Simulation summary

| compound | method | remark | result |
|---|---|---|---|
| Cu(111) on Si-terminated La<sub>2</sub>SiO<sub>5</sub>(010) | r²SCAN+rVV10 | this method failed a lab check: a work of adhesion's change between two substrates | ideal work of separation (W<sub>sep</sub>) 0.82 J/m2; work of adhesion W<sub>ad</sub> (at most 2γ_metal) 0.82 J/m2; Young contact angle θ<sub>Y</sub> 124 ° |
| Pm-3m TiRu(100) on Cmcm CaSO4(010) | r²SCAN+rVV10 | this method failed a lab check: work of separation | separation work 0.75 J/m2 |
| C2/c Pd5B2(11-1) on Fm-3m ZrN(100) | r²SCAN+rVV10 | - | separation work 2.52 J/m2; smallest cross-interface atomic separation 2.17 Å; contact potential difference Φ(Pd<sub>5</sub>B<sub>2</sub>) − Φ(ZrN) 2.71 eV |
| R-3m KLaO2(0001) on C2/c Ta2O5(110) | r²SCAN+rVV10 | - | separation work 1.91 J/m2; smallest cross-interface atomic separation 1.93 Å; interfacial dipole energy -4.69 eV |
| Pm-3m SrTiO3(110) on C2/m Al2O3(100) | r²SCAN+rVV10 | - | separation work 0.92 J/m2; smallest cross-interface atomic separation 1.88 Å; interfacial dipole energy -1.19 eV |
| I4/mmm TiAl<sub>3</sub>(001) deposited on Fm-3m NiO(100) | r²SCAN+rVV10 | this method failed a lab check: work of separation | separation work 2.43 J/m2 |
| R-3 CrGeTe<sub>3</sub>(0001) deposited on R-3m KDyS<sub>2</sub>(0001) | r²SCAN+rVV10 | - | separation work 0.29 J/m2; smallest cross-interface atomic separation 3.64 Å; interfacial dipole energy 2.62 eV |
| P6<sub>3</sub>/mmc Ru(10-10) deposited on Fm-3m PbS(100) | r²SCAN+rVV10 | this method failed a lab check: work of separation | separation work 2.44 J/m2 |